monoclinic SnCdO2 (P2_1/m); PBE+D3(BJ); mean distance from the Cd site to its 4 nearest neighbours: 2.306 Å
cubic BaSrHfPbO6 (F-43m); DFT-PBEsol; mean electron mass: 0.31 m_e
Hf3Ta2Ga3 (P63/mcm); DFT (LDA); volume: 17.5 Å³/atom
orthorhombic SiHfO4 (Cmmm); hybrid DFT (HSE06); calculated band gap: 3.56 eV; vs lab value: SiHfO4 (amorphous): band gap 6.0 eV